Calculated properties

Q: What does DFT (LDA) give for KTlO<sub>2</sub> (space group #164)?
A: The directionally averaged hole effective mass (harmonic mean) is 1.081 mₑ.

Task: estimate the AM05 result for Cs<sub>3</sub>Li<sub>2</sub>Br<sub>5</sub> (space group #44).
Answer: directionally averaged hole effective mass (harmonic mean) 1.121 mₑ

Q: What does DFT-PBEsol give for Cs<sub>2</sub>MgC<sub>2</sub>O<sub>6</sub> (space group #166) (remark: doubtful: it relaxed to a cell whose proportions differ from the given one's by over 8%)?
A: The directionally averaged hole effective mass (harmonic mean) is 1.856 mₑ, the modulus of rigidity (Hill average) is 16.83 GPa, the Young's modulus (Voigt–Reuss–Hill average) is 41.67 GPa, the C11 is 107.7 GPa and the C12 is 40.95 GPa.

Q: What does TASK give for Sr2ZnAs2 (space group P3m1) (remark: doubtful: the gap is so narrow that the bands may be inverted)?
A: The directionally averaged hole effective mass (harmonic mean) is 0.687 mₑ.

Task: estimate the TASK result for BaAl<sub>2</sub>Se<sub>4</sub> (space group #97) (remark: doubtful).
Answer: directionally averaged hole effective mass (harmonic mean) 1.702 mₑ

Q: What does DFT-PBEsol give for AgCuCdGeS<sub>4</sub> (space group #82)?
A: The directionally averaged hole effective mass (harmonic mean) is 0.196 mₑ, the modulus of rigidity (Hill average) is 22.98 GPa, the Young's modulus (Voigt–Reuss–Hill average) is 62.42 GPa, the C11 is 94.51 GPa and the C12 is 66.83 GPa.

Q: What does optB88-vdW give for Li<sub>2</sub>BaCaAs<sub>2</sub> (space group #164)?
A: The directionally averaged hole effective mass (harmonic mean) is 0.190 mₑ, the modulus of rigidity (Hill average) is 33.70 GPa, the Young's modulus (Voigt–Reuss–Hill average) is 80.30 GPa, the C11 is 96.75 GPa and the C12 is 18.54 GPa.

Q: What does DFT-PBEsol give for yttrium niobate (space group #13)?
A: The directionally averaged hole effective mass (harmonic mean) is 1.717 mₑ, the modulus of rigidity (Hill average) is 69.92 GPa, the Young's modulus (Voigt–Reuss–Hill average) is 183.2 GPa, the energy difference ΔE with respect to the I41/a phase is -5.89 meV atom⁻¹ and the ν<sub>H</sub> is 0.310.

Task: estimate the r²SCAN+D4 result for Mg2SiTe4 (space group I-42m) (remark: doubtful).
Answer: directionally averaged hole effective mass (harmonic mean) 0.938 mₑ

Task: estimate the r²SCAN+rVV10 result for InSnS<sub>3</sub> (space group #162).
Answer: directionally averaged hole effective mass (harmonic mean) 1.521 mₑ

Task: estimate the DFT-PBEsol result for CuInSiO4 (space group Imma) (remark: doubtful: the gap is so narrow that the bands may be inverted).
Answer: directionally averaged hole effective mass (harmonic mean) 1.077 mₑ

Task: estimate the TPSS result for BaCaH2N2 (space group I41md) (remark: doubtful).
Answer: directionally averaged hole effective mass (harmonic mean) 0.894 mₑ

Q: What does OFR2 give for Pb<sub>2</sub>AlNbO<sub>6</sub> (space group #225)?
A: The directionally averaged hole effective mass (harmonic mean) is 0.439 mₑ.

Task: estimate the DFT (r2SCAN) result for Sc<sub>7</sub>InN<sub>8</sub> (space group #65).
Answer: directionally averaged hole effective mass (harmonic mean) 0.410 mₑ

Q: What does r²SCAN+D3(BJ) give for Hf<sub>2</sub>N<sub>2</sub>AtBr (space group #15)?
A: The directionally averaged hole effective mass (harmonic mean) is 0.463 mₑ, the maximum zone-centre vibrational frequency of the computational cell is 790.3 1/cm and the HfNAt–HfNBr mixing energy (Pmmn endmembers as reference) is -5.599 meV atom⁻¹.

Q: What does WC give for aluminum monoxycarbide (space group #166)?
A: The directionally averaged hole effective mass (harmonic mean) is 0.614 mₑ.